Calculated properties

Cl substituting for Se (site 2 of 2) in Y5SbSe4 (C2/m) (1 in 20) was studied in HSE06 (remark: doubtful: it includes the strain energy of another functional's geometry), where its substitutional energy equals 1.5 eV.
A Si atom occupying a Sb lattice site (SiSb) in La2YSb2 (P4/mbm) (sublattice concentration 1/16) was studied in r2SCAN+SOC (remark: doubtful: it includes the strain energy of another functional's geometry), where its substitutional energy equals 1.1 eV.
A Nb atom occupying a Ta lattice site (NbTa) (15-fold site) in Ta4Cr3 (Cmmm) (sublattice concentration 1/16) was studied in r2SCAN+SOC (remark: doubtful: it includes the strain energy of another functional's geometry), where its substitutional energy equals 0.2 eV.
Pb substituting for In (site 3 of 4) in In4Al3As2Sb5 (Cm) (1 in 12) was studied in HSE06 (remark: doubtful: it includes the strain energy of another functional's geometry), where its substitutional energy equals 1.2 eV.
Within r²SCAN, I substituting for Te (next to 1 Hg and 3 Zn) in HgZn3SeTe3 (P3m1) (1 in 12) is found to have a substitutional energy of 1.0 eV.
Within PET-OMat-S (machine-learned potential), an In atom occupying a Cd lattice site (InCd) (site 1 of 3) in MgCd3Hg2Te6 (P3m1) (sublattice concentration 1/9) is found to have a substitutional energy of 0.4 eV.
Within PBEsol, an I atom occupying a S lattice site (IS) (site 4 of 4) in RbIn5S8 (C2/m) (sublattice concentration 1/16) is found to have a substitutional energy of 0.7 eV.
A Te atom occupying an I lattice site (TeI) (next to 1 Li and 2 Sc) in LiScI4 (C2/m) (sublattice concentration 1/24) was studied in PET-OMat-S+D3(BJ) (machine-learned potential), where its substitutional energy equals 1.9 eV.
A Cd atom occupying a Mg lattice site (CdMg) in Ba2Mg3Zn (R-3m) (sublattice concentration 1/12) was studied in HSE06 (remark: doubtful: it includes the strain energy of another functional's geometry), where its substitutional energy equals -0.4 eV.
A Ga atom occupying an In lattice site (GaIn) (site 2 of 3) in In3P2As (P-4m2) (sublattice concentration 1/24) was studied in LDA (remark: doubtful: it includes the strain energy of another functional's geometry), where its substitutional energy equals -0.2 eV.
A Mg atom occupying a Co lattice site (MgCo) (site 2 of 2) in FeCo2NiSe6 (R3) (sublattice concentration 1/6) was studied in PBEsol, where its substitutional energy equals -0.8 eV.
A Pt atom occupying an Ag lattice site (PtAg) in Au6Ag2Zn3 (C2/m) (sublattice concentration 1/6) was studied in HSE06, where its substitutional energy equals -0.5 eV.
A Ta atom occupying a Sc lattice site (TaSc) in YScPd (P31m) (sublattice concentration 1/9) was studied in PBEsol, where its substitutional energy equals 1.3 eV.
An Au atom occupying a Pt lattice site (AuPt) in Zr4PtCu (P4/mmm) (sublattice concentration 1/4) was studied in PBEsol, where its substitutional energy equals 0.9 eV.
Al substituting for Ga in Y2PdGa (P4/mmm) (1 in 8) was studied in r2SCAN+SOC (remark: doubtful: it includes the strain energy of another functional's geometry), where its substitutional energy equals 0.5 eV.
An In atom occupying a Zn lattice site (InZn) in Rb4CdZnSn2 (C2/m) (sublattice concentration 1/4) was studied in PBEsol, where its substitutional energy equals -0.1 eV.
Within LDA, Si substituting for Ge in NaGaGeS4 (I-4) (1 in 4) (remark: doubtful: it includes the strain energy of another functional's geometry) is found to have a substitutional energy of -1.1 eV.
Within HSE06, Sb substituting for Bi in BiBO3 (P21/c) (1 in 8) is found to have a substitutional energy of 0.1 eV.
Within PBEsol, a Tl atom occupying an Al lattice site (TlAl) (next to 2 Al and 10 Pt) in Pt5Al3 (Pbam) (sublattice concentration 1/12) is found to have a substitutional energy of 2.7 eV.
A Rh atom occupying a Ni lattice site (RhNi) in B2 NiAl (sublattice concentration 1/16) was studied in r²SCAN, where its substitutional energy equals -0.8 eV.
Within HSE06, a F atom occupying an O lattice site (FO) in La9Al3O2 (P-3m1) (sublattice concentration 1/4) is found to have a substitutional energy of 0.9 eV.
A Pb atom occupying an In lattice site (PbIn) (site 2 of 4) in In4GaAlSb6 (Pmm2) (sublattice concentration 1/8) was studied in PBEsol, where its substitutional energy equals 0.2 eV.
Within r2SCAN+SOC, a Zr atom occupying a Sc lattice site (ZrSc) in ScRh2Pt (P4/mmm) (sublattice concentration 1/8) (remark: doubtful: it includes the strain energy of another functional's geometry) is found to have a substitutional energy of -0.3 eV.
Within r2SCAN+rVV10, a Zn atom occupying a Si lattice site (ZnSi) in stannite Cu2HgSiTe4 (I-42m) (sublattice concentration 1/4) (remark: doubtful: it includes the strain energy of another functional's geometry) is found to have a substitutional energy of -0.3 eV.